Compound & Space group & Functional & ΔEf [eV/atom] \\
\hline
Al2InNSb2 & Cm & r2SCAN-L & -0.30 \\
Pt3TeSOSe3 & Cm & rVV10 & -0.34 \\
SnSr2S4 & Ama2 & HSE06 & -1.54 \\
ordered Li0.5Na0.5AgI2 & I-42m & PBEsol & -0.85 \\